Simulation summary

dibismuth triselenide(0001) surface (space group R-3c, #167), 13.0 Å slab by HSEsol (remark: doubtful: it includes the strain energy of another functional's geometry) => surface energy σ 0.3 J m-2
Hf2Ti2Se7Te (space group Pm) by SCAN+rVV10 (remark: doubtful: it includes the strain energy of another functional's geometry) => formation energy -1.3 eV per atom
Mo4Al4B15C (space group Cm, #8) by HISS => DOS near E_F (about ±0.4 eV) 0.204 states/eV per atom
Y5SiSe5(100) surface (space group C2/m, #12), 18.2 Å slab by r2SCAN meta-GGA => calculated VBM–CBM gap 0.0 eV
Fe3Ga2 (space group R-3m), (11-20) surface, 4.0 Å film by HSE12 => calculated VBM–CBM gap 0.0 eV
Cs4CdZnPb2 (space group C2/m) by HSE06 hybrid DFT => calculated maximum gap around the Fermi energy 0.677 eV, calculated HOMO-LUMO energy gap ΔE_HL 0.677 eV
Ga2Al4AsSb5 (space group C2, #5), neutral Sb monovacancy (site 1 of 5), pure-element reservoirs, 36-atom supercell by DFT (PBEsol) => energy of formation 3.0 eV
L12 AuCu3, Re substitutional on Au, sublattice concentration 1/8 by r2SCAN meta-GGA => DOS near E_F (about ±0.4 eV) 0.349 states/eV per atom
V5Mo (space group C2/m, #12) by r2SCAN+rVV10 => DOS near E_F (about ±0.2 eV) 1.358 states/eV per atom
MgAg2TiSe4 (space group I-4, #82), neutral antisite Ti on the Mg sublattice, 32 atoms per supercell by PBEsol+SOC => net spin magnetic moment per cell 1.961 Bohr magnetons, maximum spin magnetic moment on a single atom 1.080 Bohr magnetons, maximum absolute site-resolved orbital moment m_orb 0.050 Bohr magnetons
B19 TiPd (space group Pmma, #51), Co substitutional on Pd, with 6.25% cobalt by DFT (PBEsol) => DOS near E_F (about ±0.4 eV) 1.155 states/eV per atom
LaNiBi(110) surface (space group F-43m, #216), 11.7 Å slab by HSEsol (remark: doubtful: it includes the strain energy of another functional's geometry) => surface energy σ 1.0 J m-2
Ta2W2MoS10, sheet by DFT-LDA => IP 6.0 eV
Ba2LaTaO6 (space group R-3, #148), Mg substitutional on Ta, sublattice concentration 1/4 by r2SCAN+rVV10 (remark: doubtful: it includes the strain energy of another functional's geometry) => substitution energy 9.7 eV
V2RhPd2 (space group I4/mmm, #139) by HSE06 hybrid DFT => calculated VBM–CBM gap 0.0 eV
MnFe4Co2 (space group Fmm2, #42) by DFT-LDA (remark: doubtful: it includes the strain energy of another functional's geometry) => formation energy 0.1 eV per atom
K3H2F(100) surface (space group Immm, #71), 5.8 Å slab by DFT (PBEsol) => IP 3.4 eV
Sn3BiTe4 (space group R-3m, #166), neutral interstitial O atom, 32 atoms per supercell by r2SCAN meta-GGA => maximum displacement of a host atom from its unrelaxed position 0.472 angstrom
Na2In2SiS6 (space group Cc, #9), Al substitutional on Si, sublattice concentration 1/4 by r2SCAN meta-GGA => net spin magnetic moment per cell 1 Bohr magnetons, maximum spin magnetic moment on a single atom 0.320 Bohr magnetons
Y2Cr3Al (space group R-3m, #166) by TASK => DOS near E_F (about ±0.4 eV) 1.177 states/eV per atom
CoPt2Ni3 (space group P-3m1), (10-10) surface, 6.8 Å film by r2SCAN+rVV10 => total magnetic moment per atom 0.9 μB/atom
Sr2O5I(001) surface (space group C2, #5), 5.6 Å slab by r2SCAN meta-GGA => mean nearest-neighbour distance 2.055 angstrom, vertical distance between the film's topmost and bottommost nuclei 3.476 angstrom, smallest interatomic separation 1.847 angstrom
In2Ga3AsSb4 (space group Imm2), (010) surface, 4.4 Å film by r2SCAN meta-GGA => mean nearest-neighbour distance 2.614 angstrom, vertical distance between the film's topmost and bottommost nuclei 3.487 angstrom, smallest interatomic separation 2.543 angstrom
LiBeAs(11-20) surface (space group P63mc, #186), 7.7 Å slab by DFT (PBEsol) => EA 3.1 eV